Calculated properties

clean molybdenum (110) surface, reaction Mo(CO)6 → Mo(CO)5* + CO* at a full inhibitor layer of butanoic acid (bound by nPrCOOH → C4H7O* + O* + ½ H2; 3.9 per nm²), less one molecule per cell,, 1.54 nm² cell, gas at 10 Pa; transition-state theory on rev-vdW-DF2//r²SCAN+rVV10 (remark: not checked against measurements; a higher saddle may lie on the way; from a constrained structure, not a true saddle; with estimated vibrations); Arrhenius activation energy E_a with the adsorbed state as initial state, T = 250 °C: 0.12 eV; decadic logarithm of the rate coefficient in s⁻¹ for reaction out of the adsorbed state at 250 °C: 11.9; log10 of the reverse rate constant in s⁻¹ at 250 °C: 6.5; log10 of the forward rate per site in s⁻¹ at 250 °C, ignoring the reverse reaction: 1.7
free-standing ZrO2 slab (parent phase: polar orthorhombic Pca21, orientation: (100), cation layers: 6), polar axis c, in-plane lattice relaxed, with areas as cut, bare; LDA on r²SCAN+rVV10 geometries (remark: not checked against measurements); polymorph energy of the bulk from which the slab was cut, measured from the monoclinic (P21/c) bulk: 40.1 meV per cation
amorphous SiO2 with a surface concentration of 1.4 free –OH sites/nm², etch step (*O)3SiF + HF(g) → (*O)2SiF2 + *OH (HF breaking the Si-O back bond, with a neighbouring group of the surface as the proton's relay), at the Si that starts bonded to F at 1.58, O at 1.62, O at 1.64 and O at 1.66 Å, whose 1.62 Å bond breaks, 1.45 nm² cell; HSE06-D3(BJ)//r²SCAN+rVV10 (remark: one patch of a glass that a learned potential made; one site of one small amorphous model; the surface is metastable, as it has a lower form); calculated electronic gap of the starting thin slab model, counting surface states: 6.88 eV; pre-reaction highest occupied energy level of the slab with respect to vacuum: -8.99 eV; E_LUMO (slab, before reaction, vs. vacuum): -2.11 eV; calculated band gap of the thin slab with adsorbed products, including surface states: 6.83 eV
the gas-phase ion-pair formation e⁻ + NCO → CN⁻ + O⁺ + e⁻, parent molecule: the neutral radical of the isocyanato ligand; B2GP-PLYP-D3(BJ)//ωB97X-D3(BJ) (remark: not checked against measurements); E_th (thermochemical, 0 K): 15.55 eV
Ti in P63/mmc, No. 194, Si_Ti at the (0001) I2 stacking fault; RPBE on r²SCAN geometries (remark: not checked against measurements); E_seg at the site nearest the fault plane, negative for binding: -0.256 eV
monoclinic HfO2(-111) hydroxylated to 2.3 bridged and 2.3 terminal OH groups/nm², surface Hf atom (bonded to 6 O, and to F of the adsorbate; 1.9 Å below the adsorbate-free surface's top heavy atom; one of 2 alike) beside intact adsorbed octafluorocyclobutane, coverage 0.76 per nm²; PBEsol ΔSCF on r²SCAN+rVV10 geometries (remark: its lab check passed, but had no case like this; less sure for a transition metal in a compound); Hf 4f7/2 BE shift from the substrate signal: 0.19 eV
substitutional defect Co_Hf in an unsupported 1T-HfS2 sheet one monolayer thick; hybrid DFT (HSE06) (remark: such sites, shapes and spins missed their lab check); total spin magnetisation (q = 0): 3 μ_B; minimum Co–S distance for defect charge 0: 2.35 Å; Bader net charge on cobalt in charge state 0: 1.01 e; minimum Co–S distance for defect charge -1: 2.38 Å; Bader net charge on cobalt in charge state -1: 1.04 e; total spin magnetisation (q = -2): 3 μ_B
heavily doped GaAs (F-43m) with 3.7% substitution of Ga by Be ([Be] = 8.1×10²⁰ cm⁻³), periodic array of neutral dopants, at the undoped r2SCAN lattice, no spin-orbit coupling; TASK on r²SCAN geometries (remark: the same calculation in HSE06 missed its lab check); absorption-edge blueshift: 0.481 eV; optical m* for p-type carriers: 0.411 mₑ; intraband plasma frequency: 1.65 eV
w-Al0.833Sc0.083Y0.083N with a 180° domain wall on (10-10), the zigzag inversion boundary IDB*, one random arrangement of 216 sites; r²SCAN+rVV10; monodomain lattice parameter a: 3.201 Å; lattice parameter c of a single domain: 5.046 Å
AlN (wurtzite, P6_3mc), (0001) film at -3% biaxial strain; DFT (r2SCAN) (remark: not checked against measurements); κ_⊥ (static, perpendicular to c, fixed strain): 7.35; static relative permittivity ε_r along c at constant strain: 8.69
Ge–Si bond cleavage in Ge(SiH3)(OH)2-SiH3 (a cluster model of SiGe) by HF together with H3O⁺ in aqueous solution, 3 further explicit waters, etchant at 1 mol/L, its parts already together, associative path; ωB97M-V/SMD//B3LYP-D4 (remark: this method missed its lab check; ωB97M-V's barriers for Ge and SiGe are far above those from measured etch rates); gas-phase electronic energy component of the Gibbs free energy of activation at 25 °C: 254.0 kJ mol⁻¹; continuum solvation term of the activation Gibbs energy ΔG‡ at 25 °C: -94.1 kJ mol⁻¹; ΔZPVE term in ΔG‡ (25 °C): -2.9 kJ mol⁻¹; thermal enthalpy part of the Gibbs energy barrier at 25 °C: -4.7 kJ mol⁻¹; entropy term (-TΔS) of the free energy barrier at 25 °C: 9.5 kJ mol⁻¹
a 4-atom Rh cluster on θ-TaN(0001), with a full layer of NH in the places of the next N, lowest form found, unreacted with the surface; RPBE (remark: the same calculation in r2SCAN+rVV10 missed its lab check; rests on an intact structure that is metastable against reacting with the surface; an idealized termination); binding energy per atom relative to isolated adatoms (positive = bound): 1.66 eV; dissociation energy for loss of one atom as an isolated adatom: 3.03 eV; E_form per atom (vs. bulk metal): 2.41 eV; per-atom atomisation energy of the adsorbed cluster into gas-phase atoms, leaving the clean slab: 2.58 eV; dissociation energy into adsorbed 2-atom and 2-atom clusters: 3.67 eV
an isolated pair of neutral Li and Ne atoms, lowest electronic state found, relative to the separate atoms; scalar-relativistic MP2 (remark: not checked against measurements); interatomic potential at 0.25 Å: 483.5 eV; interatomic potential at 0.3 Å: 326.3 eV; interatomic potential at 0.35 Å: 233.0 eV; interatomic potential at 0.4 Å: 175.2 eV; interatomic potential at 0.45 Å: 138.1 eV; interatomic potential at 0.5 Å: 112.2 eV
WO3 (tungsten oxide) in P21/c, No. 14, Si_i defect, with the pure elements as reservoirs; rev-vdW-DF2 with HSE06 band edges (remark: a lower state may be missing; not checked against measurements); defect formation energy with E_F halfway between the VBM and CBM: -6.52 eV; most stable charge state with the Fermi level at midgap: 4 e
transition state of the gas-phase abstraction Rh(MeCp)(chd) + H → Rh(cyclo[C(CH2)CHCHCHCH])(chd) + H2, doublet path; chd: 1,3-cyclohexadiene; ωB97X-D3(BJ); imaginary-mode wavenumber (magnitude): 1448 cm^-1; overall charge on the first reactant's atoms by Hirshfeld (stockholder) partitioning: 0.03 e; N_α − N_β on the first reactant fragment: 0.55
low-density amorphous InGaZnO4 (4.75 g/cm³), In atom (bonded to 5 O; 3.69 Å from the defect) at an O vacancy (charge +2; the missing O was bonded to 1 In, 1 Ga and 1 Zn; nearest metals Ga at 2.1 Å, In at 2.5 Å, Zn at 2.5 Å, In at 3.3 Å and Ga at 3.4 Å); DFT (r2SCAN) (remark: such values missed their lab check, which had only other elements; a learned potential made the glass; the sign means little, as η is near 1); indium-115 quadrupolar coupling C_Q: -133 MHz; quadrupole asymmetry parameter η: 0.98
SiH2I2 + AlH3 → SiH3I + AlH2I (gas-phase ligand exchange); transition-state theory with Eckart tunneling on PW6B95-D3(BJ)//ωB97X-D3(BJ) (remark: not checked against measurements; overstated, as the saddle lies below the reactants); common logarithm of the high-pressure limiting rate coefficient in cm³ molecule⁻¹ s⁻¹ at 100 °C: -12.5; common logarithm of the high-pressure limiting rate coefficient in cm³ molecule⁻¹ s⁻¹ at 200 °C: -12.7; common logarithm of the high-pressure limiting rate coefficient in cm³ molecule⁻¹ s⁻¹ at 300 °C: -12.8; common logarithm of the high-pressure limiting rate coefficient in cm³ molecule⁻¹ s⁻¹ at 400 °C: -12.8
gas-phase ion-pair formation e⁻ + PMe2(NEt2) → PMe2⁻ + NEt2⁺ (rearranged) + e⁻; PBE0-D3(BJ)//ωB97X-D3(BJ) (remark: not checked against measurements); E_th (thermochemical, 0 K): 7.45 eV
the aqueous half-reaction [Ge(OH)3(H2O)2]⁺ + 2 H⁺ + 2 e⁻ ⇌ [Ge(OH)(H2O)3]⁺ + H2O; r²SCAN-D4/SMD//B3LYP-D4 with no outer waters (remark: the same calculation in ωB97M-V/SMD missed its lab check; the method's mean absolute error on like measurements is 0.26 V); standard reduction potential on the SHE scale: -0.24 V
H-terminated Ge(100)-(2×1) (one H per dimer atom), band of the umbrella of CH3 bonded to N (2 modes per cell) at the reacting site after the step Ge-H* + SiMe3(NMe2) → Ge-NMe2* + SiHMe3, 1.3 nm² cell; r²SCAN+rVV10 (remark: not checked against measurements; this method's intensities are noisy on Si and Ge, and weak ones by twofold or more; the product may have lower forms); out-of-plane IR intensity per cell: 4.3 km/mol
SrMg2 Laves phase, r2SCAN structure; LAK + Boltzmann transport with a constant mean free path (remark: the same calculation in r2SCAN missed its lab check); initial slope dρ_H/dB of the ordinary Hall resistivity for B ∥ a at 295 K (negative if electron-like): 10.8 ×10⁻¹⁰ m³/C; weak-field ordinary Hall constant at 295 K for a c-axis field (positive if hole-like): 2.40 ×10⁻¹⁰ m³/C; ordinary R_H at 295 K (low-field limit, directional average, negative if electron-like): 7.98 ×10⁻¹⁰ m³/C
MoO2Cl2 + Zn(C2H5)2 → MoO2(C2H5)Cl + Zn(C2H5)Cl (gas-phase ligand exchange); CCSD(T)//ωB97X-D3(BJ) (remark: not checked against measurements); enthalpy change from reactants to products at 298 K: -49.8 kJ mol⁻¹
c-BN, Ni_i defect, neutral; r²SCAN + T-matrix (remark: not checked against measurements; rough, as a distortion around the defect is nearly unstable); ν_res for phonon scattering: 2.9 THz
H-covered (000-1) surface of GaN, reaction SiH4(g) + H* → SiH3* + H2(g) (exchange with a surface group; the molecule's H atom bonds to the surface group's H atom, and the rest of the molecule stays on the surface) at a surface N atom, H on three top atoms in four, 1.05 nm² cell; HSE06-D3(BJ)//r²SCAN+rVV10 (remark: not checked against measurements); activation barrier relative to the adsorbed state: 0.79 eV; transition-state energy relative to the separated reactants: 0.18 eV; E_b,rev referenced to the adsorbed products: 0.66 eV; maximum uphill energy along the full pathway through desorption, from any state to any later one: 0.79 eV